First-principles data

Formula & Symmetry & System & observed & Functional & Remark & Result \\
\hline
high-temperature clinoenstatite (magnesium metasilicate) & C2/c, no. 15 & (0 0 1)-oriented surface, 7.4 Å film & - & PBE+D3 & doubtful: it includes the strain energy of another functional's geometry & surface energy 1.4 J/m² \\
TaW$_{2}$MoSe$_{8}$ & Pmm2, no. 25 & point defect Ta$_{\mathrm{W}}^{0}$ (site 1 of 2), 24-atom cell, from the pure elements & - & PBE+D3(BJ) & - & defect formation energy -0.7 eV \\
LaSO & Cmce, no. 64 & (1 1 0)-oriented surface, 10.7 Å film & - & r²SCAN+D3(BJ) & - & ionization potential 3.8 eV \\
TiNb$_{2}$MoSi$_{8}$ & C222, no. 21 & - & - & DFT (PBEsol) & - & density of states within about 0.4 eV of the Fermi level 0.378 states/eV per atom \\
delafossite LaCuO$_{2}$ & R-3m, no. 166 & - & - & hybrid DFT (HSE06) & - & calculated band gap 4.0 eV \\
heazlewoodite (nickel subsulfide) & - & (0001)-oriented surface, 9.3 Å film & - & r²SCAN+rVV10 & - & density of states within about 0.2 eV of the Fermi level 0.790 states/eV per atom \\
Zn$_{4}$Se$_{3}$Te & P3m1, no. 156 & point defect Cl$_{\mathrm{Se}}$ (site 1 of 3), 16.7% Cl & - & DFT (r2SCAN) & doubtful: the moment doesn't fit the electron count, so bands are partly filled on this k-mesh & net spin moment of the cell 0.714 μB; largest spin moment on one atom 0.229 μB \\
HfSnS2Se2 & - & sheet & - & DFT (LDA) & doubtful & work function 6.1 eV \\
SnSSe & Pm & sheet, 2 layers & - & GLLB-SC & doubtful & mean electron mass 0.36 electron masses \\
Al$_{10}$Sb$_{5}$PAs$_{4}$ & P1, no. 1 & - & - & DFT (r2SCAN) & - & mean electron mass 0.35 electron masses \\
trigonal lithium niobate & - & (11-20)-oriented surface, 7.7 Å film & LiNbO3 (R3c): electron affinity = 1.5 eV & DFT (LDA) & - & electron affinity 4.8 eV \\
antimony telluride & R-3m, no. 166 & point defect V$_{\mathrm{Te}}^{0}$ (3-fold site), under -1% of biaxial strain in the (0001) plane, 35-atom cell, Sb-rich & - & PBE+D3(BJ) & doubtful & defect formation energy 1.2 eV \\
MnP-type chromium phosphide & Pnma, no. 62 & (0 0 1)-oriented surface, 5.9 Å film & - & DFT (PBEsol) & doubtful & density of states within about 0.2 eV of the Fermi level 1.265 states/eV per atom \\
MgZnO$_{2}$ & R-3m, no. 166 & point defect V$_{\mathrm{Mg}}^{0}$, 32-atom cell, from the pure elements & - & MACE-MPA-0+D3(BJ) (machine-learned potential) & - & defect formation energy 6.3 eV \\
HfPtS4 & P2/m & sheet, 1 layer & - & DFT (PBEsol) & - & electron affinity 5.2 eV \\
AlB$_{3}$N$_{3}$P & Cm, no. 8 & (0 1 0)-oriented surface, 4.2 Å film & - & DFT (PBEsol) & - & surface energy 1.4 J/m² \\